Computed values

MnFe2Rh [I4/mmm]; DFT-PBEsol (remark: doubtful); bulk modulus B_0: 188 GPa